{"compound": "chromium(II) fluoride", "space_group": "P4/nbm", "method": "PBE", "density ρ [g/cc]": 2.53, "energy relative to competing phases [meV atom⁻¹]": 138, "cohesive energy (E_coh) [eV atom⁻¹]": 4.36, "experimental value": "CrF2 (P21/c): cohesive energy = 4.75 eV per atom (heats of formation); CrF2 (monoclinic, P21/c): density = 3.79 g/cm³"}
{"compound": "TaHgO₃", "space_group": "R3̄", "method": "r²SCAN+U", "density ρ [g/cc]": 6.70, "energy relative to competing phases [meV atom⁻¹]": 77}
{"compound": "CdBiO₂I", "space_group": "I4mm", "method": "r2SCAN", "density ρ [g/cc]": 7.64, "cohesive energy (E_coh) [eV atom⁻¹]": 3.18}
{"compound": "La₂Ca₃Te₆", "space_group": "R3̄m", "method": "r²SCAN+rVV10", "density ρ [g/cc]": 4.96, "energy relative to competing phases [meV atom⁻¹]": 78, "cohesive energy (E_coh) [eV atom⁻¹]": 4.57}